compound; symmetry; case; method; result
Sn2GeSi; Cm; neutral Sn monovacancy (VSn) (next to 3 Ge and 1 Sn), 24-atom simulation cell; r2SCAN; density of states within about 0.4 eV of the Fermi level 0.177 states/eV per atom
L10 MnPd; P4/mmm; Pb substituting for Mn, 1 in 16; r2SCAN+rVV10; "density of states within about 0.4 eV of the Fermi level 0.332 states/eV per atom; spin polarisation near the Fermi level -0.63 %; net spin moment of the cell 4.278 μB; largest spin moment on one atom 4.279 μB"
HfMn2; P63/mmc; -; HSE06; "density of states within about 0.4 eV of the Fermi level 0.538 states/eV per atom; spin polarisation near the Fermi level -9.23 %; largest spin moment on one atom 3.005 μB"
tetra-auricupride (AuCu); -; substitutional Li impurity at the Cu site (LiCu), substitution level 1/16; HISS; density of states within about 0.4 eV of the Fermi level 0.219 states/eV per atom